| compound | theory | remark | RPBE energy of H2O fragments coadsorbed on neighboring sites [eV] |
|---|---|---|---|
| rock-salt HfC(100) slab | RPBE | on (100), O next to Hf, H to C | -0.68 |